Q: What does DFT (PBEsol) give for Zn₃Al₃AsP₂S₃ (space group Cm)?
A: The electron effective mass is 0.19 electron masses.

Task: estimate the rev-vdW-DF2 result for the (11-20) surface of In2Ga3PSb4 (space group R3m) (6.5 Å film).
Answer: electron affinity 4.56 eV

Q: What does PET-OMat-S (machine-learned potential) give for a neutral vacant iron site (next to 8 Fe) in Fe₇Rh (space group Im3̄m) (Rh-rich limit, 32-atom supercell)?
A: The formation energy is 2.18 eV.

Task: estimate the MACE-MPA-0 (machine-learned potential) result for BaEu₃Ti₄O₁₀ (space group I4/mmm).
Answer: volume 13.9 Å³ per atom

Q: What does optB88-vdW give for a neutral vacant arsenic site in IrAsTe (space group Pmn2₁) (supercell size: 24 atoms, reference: pure elements) (remark: doubtful: it includes the strain energy of another functional's geometry)?
A: The formation energy is 3.16 eV.

Task: estimate the r2SCAN meta-GGA result for the (112̄0) facet of TiNbAl (space group P6₃/mmc) (thickness t = 9.2 Å).
Answer: density of states within about 0.2 eV of the Fermi level 0.875 states/eV per atom

Q: What does PET-OMAD-S (machine-learned potential) give for Zn₈InGa₃Mg₄ (space group P1̄)?
A: The bulk modulus is 50 GPa.

Q: What does DFT (PBEsol) give for TiTaGe (space group I4/mmm) (remark: without LO-TO splitting)?
A: The highest zone-center phonon is 275 cm⁻¹.

Task: estimate the SevenNet-0 (machine-learned potential) result for VMoIr₁₀ (space group Imm2).
Answer: transverse speed of sound in a polycrystal 1.912 km/s and elastic Debye temperature 264.1 K

Task: estimate the BLYP result for TlGaSe₂ (space group I4/mcm).
Answer: formation energy -0.59 eV per atom

Task: estimate the DFT (PBEsol) result for the (100) facet of Sc₄Ru₃Fe (space group I4/mmm) (thickness t = 8.9 Å).
Answer: surface energy 1.99 J/m²

Q: What does r2SCAN meta-GGA give for neutral interstitial oxygen in CsMnVCl₆ (space group P312) (supercell size: 27 atoms, reference: pure elements) (remark: doubtful: the reference from which the result counts may be unsound)?
A: The formation energy is 2.50 eV.

Q: What does r2SCAN meta-GGA give for indium-site bismuth (6-fold site) in Pt₂In₃ (space group P3̄m1) (site fraction 1/18)?
A: The density of states within about 0.4 eV of the Fermi level is 0.264 states/eV per atom.

Task: estimate the HISS result for the (010) facet of ScZr₂Au₆ (space group C2/m) (thickness t = 15.3 Å) (remark: doubtful: it includes the strain energy of another functional's geometry).
Answer: surface energy 1.08 J/m²

Q: What does MACE-MPA-0 (machine-learned potential) give for VCr₂Pt₈ (space group Immm) (remark: without LO-TO splitting)?
A: The highest zone-center phonon is 232 cm⁻¹.

Task: estimate the r2SCAN meta-GGA result for Ti2TaNbAl10Hg2 (space group P4mm) (middle pair).
Answer: density of states within about 0.4 eV of the Fermi level 0.499 states/eV per atom and interaction energy of the pair (negative for attraction) -0.604 eV

Task: estimate the AM05 result for silver-site antimony (site 2 of 2) in AuAg₂GeSe₄ (space group I4̄) (site fraction 1/8).
Answer: density of states within about 0.4 eV of the Fermi level 0.441 states/eV per atom

Task: estimate the HSE06 hybrid DFT result for the (001) facet of RbNaCdO₂ (space group C2/c) (thickness t = 7.2 Å).
Answer: mean distance to the nearest neighbour 2.252 Å, distance between the film's outermost nuclei 5.990 Å and shortest distance between two atoms 2.012 Å

Task: estimate the AM05 result for a neutral vacant indium site (site 3 of 3) in KIn₅S₈ (space group C2/m) (28-atom simulation cell) (remark: doubtful: the cell, or its vacuum, may be too small for this result).
Answer: largest spin moment on one atom 0.237 μB

Task: estimate the r2SCAN meta-GGA result for LaPt6Ga4 (space group P-6m2).
Answer: density of states within about 0.4 eV of the Fermi level 0.393 states/eV per atom

Q: What does r2SCAN meta-GGA give for a neutral Nb vacancy in TaNbW6 (space group Cmmm) (32-atom cell)?
A: The mean outward shift of the defect site's first shell of neighbours is -0.048 Å and the largest shift of a host atom is 0.054 Å.

Q: What does HSE12s give for the (11-20) surface of Ag4CuIn3 (space group P3m1) (7.7 Å film)?
A: The calculated band gap is 0.00 eV.

Task: estimate the DFT (PBEsol) result for a neutral vacant oxygen site in Ba₂ScTiO₆ (space group Fm3̄m) (supercell size: 30 atoms, reference: pure elements) (remark: doubtful).
Answer: formation energy 0.23 eV

Task: estimate the DFT (PBEsol) result for a neutral In vacancy in Y2ScInN4 (space group Cmmm) (32-atom cell, from the pure elements) (remark: doubtful).
Answer: formation energy 4.29 eV

Q: What does SOGGA11 give for Cd substituting for Mg (site 3 of 3) in Ba2Mg4Sn3Ge (space group C222) (1 in 12) (remark: doubtful: it includes the strain energy of another functional's geometry)?
A: The substitution energy is 0.38 eV.

Q: What does TM give for the (100) facet of AuSn (space group Pnma) (thickness t = 17.3 Å)?
A: The work function is 4.29 eV.

Q: What does DFT-LDA give for the (101) facet of Ti₃Bi (space group I4/mcm) (thickness t = 11.8 Å)?
A: The density of states within about 0.2 eV of the Fermi level is 1.196 states/eV per atom.

Task: estimate the WC result for lanthanum-site yttrium (next to 4 Fe and 10 Sn) in La₃Fe₂Sn₇ (space group P2/m) (site fraction 1/6) (remark: doubtful).
Answer: net spin moment of the cell 5.29 μB and largest spin moment on one atom 1.425 μB

Q: What does r2SCAN+D3(BJ) give for selenium-site chlorine in TaMo₃S₆Se₂ (space group P6̄m2) (site fraction 1/8)?
A: The density of states within about 0.4 eV of the Fermi level is 0.140 states/eV per atom.

Task: estimate the r2SCAN meta-GGA result for the (010) facet of Ca₃Mg₂Ga₄ (space group C2/m) (thickness t = 9.0 Å).
Answer: work function 3.45 eV

Q: What does r2SCAN meta-GGA give for a neutral vacant mercury site (site 4 of 5) in Hg₅ZnTe₆ (space group P3m1) (48-atom simulation cell)?
A: The mean outward shift of the defect site's first shell of neighbours is -0.284 Å and the largest shift of a host atom is 0.344 Å.

Q: What does PET-MAD-S 1.6 (machine-learned potential) give for Ti5Rh4Pd (space group P4/mmm)?
A: The bulk modulus is 159 GPa.